Calculated properties

- Li2O6PuY (space group R-3, #148): DFT (r2SCAN) shortest Li–O bond length 1.97 angstrom, shortest Pu–O bond length 2.00 angstrom, shortest Y–O bond length 2.27 angstrom